First-principles data

OH-covered m-HfO2(-111) (terminal hydroxyls: 2.3 nm⁻², bridging hydroxyls: 2.3 nm⁻²), reaction MoOCl4 → MoOCl3* + Cl*, 1.31 nm² cell
functional: ωB97M-V//r2SCAN+rVV10
remark: r2SCAN+rVV10 missed its lab check on barriers; a higher saddle may lie on the way; a lower path may exist; includes a surface proton's move; other bonds change too; the adsorbed molecule has a nearly broken bond
activation barrier (from the adsorbed state): 0.60 eV

clean tungsten (110) surface, tris(dimethylamino)silane adsorbed on a full inhibitor layer of aniline (bound by aniline → C6H6N* + ½ H2; 2.7 per nm²), less one molecule per cell,, 1.48 nm² cell
functional: transition-state theory on optB88-vdW//r2SCAN+rVV10
remark: not checked against measurements; with estimated vibrations
Arrhenius activation energy of molecular desorption (250 °C): 1.07 eV
log10 of the rate constant of molecular desorption in s⁻¹ (150 °C): 5.6
log10 of the rate constant of molecular desorption in s⁻¹ (250 °C): 8.1
log10 of the rate constant of molecular desorption in s⁻¹ (350 °C): 9.7

Ru(0001) + (2×2)-O_hcp at θ = 1/4, reaction Ru(EtCp)2 → C14H17Ru* + H* (by C-H scission, with the H going to the surface's O; Ru(EtCp)2 = bis(ethylcyclopentadienyl)ruthenium) at a full inhibitor layer of (dimethylamino)trimethylsilane (bound by SiMe3(NMe2) → SiC3H9* + C2H6N*; 1.1 per nm²), 1.76 nm² cell
functional: optB88-vdW//r2SCAN+rVV10
remark: not checked against measurements; from a constrained structure, not a true saddle; the inhibitors move aside, over an unknown barrier
transition-state energy (relative to the separated reactants): 1.34 eV
activation barrier (from the adsorbed state): 2.51 eV
shift of the transition-state energy by the inhibitor (inhibited less uninhibited surface, each at its best site): 2.05 eV

clean (100)-oriented TiN surface, reaction [C6H5N]H* + MoO2(acac)2 → [C6H5N]MoO(OH)(acac)2* (MoO2(acac)2 = bis(acetylacetonato)dioxomolybdenum) at a full inhibitor layer of aniline (bound by aniline → C6H6N* + ½ H2; 4.5 per nm²), 1.78 nm² cell
functional: rev-vdW-DF2//r2SCAN+rVV10
remark: not checked against measurements; from a constrained structure, not a true saddle; its electronic state is in doubt
transition-state energy (relative to the separated reactants): 4.77 eV
activation barrier (from the adsorbed state): 5.35 eV

a-SiO2 with an OH site density of 4.1 sites/nm², reaction Mo(MeCp)(CO)2(NO) → Mo(MeCp)(CO)(NO)* + CO (Mo(MeCp)(CO)2(NO) = dicarbonyl(methylcyclopentadienyl)(nitrosyl)molybdenum) at a full inhibitor layer of (dimethylamino)trimethylsilane (bound by SiMe3(NMe2) + H* → SiC3H9* + C2H7N; 2.8 per nm²), 1.45 nm² cell, gas at 10 Pa
functional: transition-state theory on rev-vdW-DF2//r2SCAN+rVV10
remark: not checked against measurements; one patch of a glass that a learned potential made; the slab has a lower form; with estimated vibrations
Arrhenius activation energy of the reaction from the adsorbed state (250 °C): 2.62 eV
log10 of the rate constant of the reaction from the adsorbed state in s⁻¹ (250 °C): -13.3
log10 of the reverse rate constant in s⁻¹ (250 °C): 8.7
log10 of the reaction probability per collision (250 °C): -27.4

a-Al2O3 with an OH site density of 7.2 sites/nm², reaction [C6H6N]* + ZnEt2 → Et* + [C6H6N]ZnEt (ZnEt2 = diethylzinc) at a full inhibitor layer of aniline (bound by aniline + OH* → C6H6N* + H2O; 4.5 per nm²), 1.11 nm² cell
functional: HSE06-D3(BJ)//r2SCAN+rVV10
remark: not checked against measurements; one patch of a glass that a learned potential made; the slab has a lower form
reaction energy (from the separated reactants to the adsorbed products): 1.97 eV
reaction energy (from the separated reactants to the separated products): 0.70 eV

clean copper (111) surface, tricarbonyl(1,3-cyclohexadiene)ruthenium adsorbed on a full inhibitor layer of acetylacetone (enol) (bound by Hacac → C5H7O2* + ½ H2; 2.7 per nm²), less one molecule per cell,, 1.48 nm² cell
functional: r2SCAN+rVV10
remark: not checked against measurements; the inhibitors move aside, over an unknown barrier
molecular adsorption energy (negative if bound): -1.30 eV

Co(0001), with a full layer of H in fcc hollows, reaction MoO2Cl2 → MoOCl2* + O*, 0.84 nm² cell
functional: r2SCAN+rVV10
remark: this method missed its lab check on barriers; from a constrained structure, not a true saddle
activation barrier (from the adsorbed state): 2.17 eV
transition-state energy (relative to the separated reactants): 1.71 eV